Simulation summary

Within HSE06-D3(BJ)//r2SCAN+rVV10 with a CCSD(T) cluster correction, the etch step (*Si)3Si(OH) + H2O(g) + NH3(g) → (*Si)2Si(OH)2 + *SiH + NH3(g) (H2O breaking the Si-Si back bond, with NH3 as the proton's relay) on H-terminated Si(111) (one H per surface Si atom) (1.15 nm² surface cell) (remark: not checked against measurements) is found to have a co-adsorption energy of both molecules before reaction (negative if bound) of -0.87 eV, a reaction energy (from the separated reactants to the separated products) of -0.13 eV, a reaction energy (from the separated reactants to the adsorbed products, before desorption) of -0.28 eV and a desorption energy of the gaseous product of 0.16 eV.
The model's 5 Hf atoms bonded to five O in the amorphous HfO2 in a stack of La-doped HfO₂/SiO₂/Si(001) was studied in PBEsol on HSE06 geometries (remark: atoms' shifts narrowly missed their lab check; one small model of the interface; the frozen core made Hf's shifts 21% too large in test molecules), where its mean initial-state Hf 4f binding-energy shift (relative to the mean line inside the amorphous HfO2) equals -0.14 eV, its lowest initial-state Hf 4f binding-energy shift (relative to the mean line inside the amorphous HfO2) equals -0.46 eV and its highest initial-state Hf 4f binding-energy shift (relative to the mean line inside the amorphous HfO2) equals 0.11 eV.
Within r²SCAN, F at the coincidence boundary between Ru (0001) and trigonal α-quartz SiO₂ (0001) terminated by O (1 solute per 0.82 nm², 13:4 surface unit cell match, twist angle 13.9°, SiO₂ strain -0.9% and -0.9%) (remark: not checked against measurements; an idealized interface, with no sites tried inside the SiO2; a lower, rearranged form isn't counted; may depend strongly on the coverage; the fracture surfaces are metastable; the bare oxygen-rich face may have a lower form) is found to have a free-surface segregation energy from a substitutional site in bulk Ru (negative if bound) (solute on the Ru fracture surface) of -5.04 eV.
4H-SiC(000-1), with one H on each top C atom, after adsorbing 6.1 HCl per nm² (0.98 nm² cell) was studied in r2SCAN+rVV10 (remark: a rebuilt layer, which a real surface needn't reach; from a provisional projection; on the hexagonally stacked one of this polytype's two terraces), where its mean H-C ICOHP (added H bonded to 1 C) equals -8.97 eV and its mean H-C bond order ICOBI (added H bonded to 1 C) equals 0.91.
Within rev-vdW-DF2, HCOOH adsorbed on Mo(110) precovered with 3.6 PF3 per nm² (1.12 nm² cell) is found to have a shortest bond from adsorbate O to surface Mo of 2.14 Å, a shortest bond from adsorbate C to surface Mo of 2.16 Å, a longest O-C bond length within the adsorbate of 1.44 Å, a C-H bond length within the adsorbate of 1.10 Å and a O-H bond length within the adsorbate of 0.99 Å.
Within r2SCAN+rVV10, a 6-atom Sb cluster on monolayer 1T-SnS2 (lowest flat-lying form) (remark: the flat form isn't level) is found to have a shortest Sb-Sb distance within the cluster of 2.68 Å, a shortest distance to a surface S atom of 3.23 Å, a net Bader charge on the cluster of 0.34 e, a net Hirshfeld spin moment on the cluster of 0.3 μB and an adhesion energy against the free cluster frozen in this shape (positive if bound) of 0.98 eV.
Within RPBE//r2SCAN+rVV10, W(110) slab, initially bare, with I surface coverage of 3.5 atoms per square nanometre (0.85 nm² surface cell) (remark: r2SCAN+rVV10 missed its lab check on level shifts) is found to have a work function of 3.88 eV and a change in work function from the unmodified surface of -0.76 eV.
Within ωB97M-V/SMD//B3LYP-D4, the transition state in the aqueous cleavage of the Ge-Si bond of GeH2(OH)-SiH3 (a cluster model of SiGe) by HF2⁻ with NH4⁺ (3 further explicit waters, etchant at 1 mol/L, its parts already together, direct path with no adduct; at this point: Ge-F forms, Ge-Si breaks and H transfer) is found to have a Ge-Si Wiberg bond order (bond to the leaving group) of 0.26, an intrinsic atomic orbital charge on the central Ge of 1.13 e, an intrinsic atomic orbital charge on the leaving Si of -0.07 e and a Ge-F Wiberg bond order (forming bond) of 0.50.
Within LDA on r2SCAN+rVV10 geometries, a freestanding (001)-oriented tetragonal HfO₂ (P42/nmc) thin film with a thickness of 6 cation layers (Miller indices referred to a 3.6 × 3.6 × 5.2 Å cell, 4 H₂O adsorbed per 25 Å² surface cell on each side) (remark: the same calculation in r2SCAN+rVV10 missed its lab check; it may have no barrier to the lower form; only metastable) is found to have a surface energy (mean of both faces, relative to the crystal and free H2O at 0 K) of -1.8 J/m².
gaseous Zn(EtCp) (name: (ethylcyclopentadienyl)zinc) was studied in binary-encounter-Bethe (BEB) theory on G0W0 levels//ωB97X-D3(BJ) (remark: not checked against measurements), where its electron-impact ionization rate coefficient (Maxwellian electrons, kT = 2 eV) equals 1.1e-15 m³/s, its electron-impact ionization rate coefficient (Maxwellian electrons, kT = 3 eV) equals 6.6e-15 m³/s, its electron-impact ionization rate coefficient (Maxwellian electrons, kT = 5 eV) equals 3.4e-14 m³/s and its electron-impact ionization rate coefficient (Maxwellian electrons, kT = 10 eV) equals 1.6e-13 m³/s.
Within r²SCAN, Cu migration by the vacancy mechanism in Ni2Al3 [P-3m1] (on Al's site, paired with a vacancy of Al) (remark: in the lowest pair an atom of Ni has filled the Al vacancy and left its own site empty) is found to have a Bader charge of Cu (in the lowest state) of -0.55 e, a magnetic moment of Cu (in the lowest state) of 0 μB, a relaxation volume (in the lowest state) of -10.3 Å³, a shortest Cu-Ni distance (in the lowest state) of 2.46 Å and a shortest Cu-Al distance (in the lowest state) of 2.60 Å.
An O atom (bonded to 4 In; 3.91 Å from the defect) at interstitial H (charge +1; as a hydroxyl; nearest metals Ga at 2.2 Å, In at 2.6 Å, In at 3.0 Å, Ga at 3.1 Å and In at 3.2 Å) in In-Ga-O in the amorphous phase (In:Ga at. ratio 3:1) was studied in LAK on r2SCAN geometries (remark: such values missed their lab check; a learned potential made the glass), where its quadrupole coupling C_Q of ¹⁷O equals -2.93 MHz.
Mn_4 cluster on clean Si-Co-Si-trilayer-terminated CoSi₂(111) (most stable cluster geometry obtained, surface reaction not included) was studied in r2SCAN+rVV10 (remark: this method missed its lab check; the flat form isn't level), where its binding energy per atom against isolated adatoms (positive if bound) equals -0.64 eV, its binding energy per atom against free atoms (positive if bound) equals 3.91 eV and its energy to split into adsorbed clusters of 2 and 2 atoms equals 0.38 eV.
Within LAK on r2SCAN geometries, a Ga atom (bonded to 4 O at 1.81 to 1.88 Å) (the lower in coupling of 2 such) in Ga-Zn-O in the amorphous phase (Ga:Zn at. ratio 1:1) (quenched, defect-free, sample ID 5) (remark: such values missed their lab check; a learned potential made the glass) is found to have a quadrupole coupling C_Q of ⁷¹Ga of -9.4 MHz.
Within r2SCAN ΔSCF on HSE06 geometries, a C atom (bonded to 4 Si at 1.86 to 1.91 Å; 2.2 Å from the defect's centre; 3.9 Å into the 4H-SiC from the interface at the Si face (0001) of 4H-SiC) at interstitial H (charge -1; 5.2 Å into the 4H-SiC from the interface at the Si face (0001) of 4H-SiC) in a stack of Al₂O₃/4H-SiC(0001) stack (remark: atoms' shifts narrowly missed their lab check; one small model of the interface) is found to have a core-level C 1s binding-energy shift (relative to the mean line inside the 4H-SiC without the defect) of -0.59 eV.
Within LDA, polar orthorhombic (Pca21) Hf0.5Zr0.5O2 with Si on 6.25% of the cation sites and uncompensated vacancies on 1.56% of the O sites (stress-free, one quasi-random Hf15Zr15Si2O63 cell, uniform polarization reversal with the polar and spacer layers swapping roles) (remark: not checked against measurements) is found to have a switching barrier of 24.6 meV per formula unit, an energy of the reversed state relative to the start, with the dopants left in place of 7.5 meV per formula unit and a spontaneous polarization (half the charge switched along c) of 42.0 μC/cm².